compound  space group  system  functional  remark  result
zinc-blende gallium monophosphide  -  interstitial H, in the q = -1 charge state  r2SCAN  such values missed their lab check, which had only other elements  initial-state Ga 2p binding-energy shift from the perfect crystal (one atom 1.7 Å from the defect's centre) -0.80 eV; initial-state Ga 2p binding-energy shift from the perfect crystal (mean over 3 atoms 2.4 Å from the defect's centre) -0.38 eV; initial-state P 2p binding-energy shift from the perfect crystal (mean over 3 atoms 2.8 Å from the defect's centre, the lower in value of 2 sorts there) -0.48 eV; initial-state P 2p binding-energy shift from the perfect crystal (mean over 3 atoms 2.8 Å from the defect's centre, the higher in value of 2 sorts there) -0.30 eV; initial-state P 2p binding-energy shift from the perfect crystal (one atom 4.4 Å from the defect's centre) -0.64 eV; initial-state Ga 2p binding-energy shift from the perfect crystal (mean over 4 atoms 4.5 Å from the defect's centre) -0.30 eV
wurtzite gallium mononitride  -  interstitial Pt, in the q = +2 charge state  r2SCAN  such values missed their lab check, which had only other elements  initial-state Ga 2p binding-energy shift from the perfect crystal (mean over 2 atoms 2.3 Å from the defect's centre) 1.68 eV; initial-state Ga 2p binding-energy shift from the perfect crystal (one atom 2.6 Å from the defect's centre) 0.81 eV; initial-state Ga 2p binding-energy shift from the perfect crystal (one atom 2.7 Å from the defect's centre) 1.15 eV; initial-state Ga 2p binding-energy shift from the perfect crystal (mean over 2 atoms 2.9 Å from the defect's centre) 0.83 eV; initial-state Ga 2p binding-energy shift from the perfect crystal (one atom 3.5 Å from the defect's centre) 0.69 eV; initial-state Ga 2p binding-energy shift from the perfect crystal (one atom 4.1 Å from the defect's centre) 0.99 eV
InGaZnO4  P2/m  vacancy of O, Ga and Zn ordered in rows, charge 0, on the O site with 2 Ga at 1.88 to 2.15 Å and 2 Zn at 1.97 Å  r2SCAN  such values missed their lab check, which had only other elements  initial-state Ga 2p binding-energy shift from the perfect crystal (one atom 1.6 Å from the defect's centre) 0.15 eV; initial-state Zn 2p binding-energy shift from the perfect crystal (mean over 2 atoms 1.7 Å from the defect's centre) 0.80 eV; initial-state Ga 2p binding-energy shift from the perfect crystal (one atom 2.4 Å from the defect's centre) 0.20 eV
β-gallium sesquioxide  -  P atom occupying an O lattice site, charge state -1, at the O site coordinated by 3 Ga at 1.84–1.94 Å  r2SCAN  such values missed their lab check, which had only other elements  initial-state Ga 2p binding-energy shift from the perfect crystal (one atom 2.2 Å from the defect's centre) -0.31 eV; initial-state Ga 2p binding-energy shift from the perfect crystal (mean over 2 atoms 2.3 Å from the defect's centre) -0.36 eV; initial-state Ga 2p binding-energy shift from the perfect crystal (mean over 2 atoms 2.7 Å from the defect's centre) -0.45 eV; initial-state Ga 2p binding-energy shift from the perfect crystal (one atom 3.2 Å from the defect's centre) -0.24 eV